DFT results

Crystal; Space group; Method; Result
CsGaS2-mC16 (010); -; DFT-r2SCAN; ionization potential 4.9 eV
BeGaPSe; R3m; DFT-HSE06; "calculated least direct gap 3.44 eV; calculated band gap with spin-orbit coupling 2.28 eV"
Ba5Bi3 (0001); P6_3/mcm; r2SCAN+rVV10; surface energy 0.5 J/m2
Rh2MnSb; I4/mmm; DFT-r2SCAN; calculated band gap 0.0 eV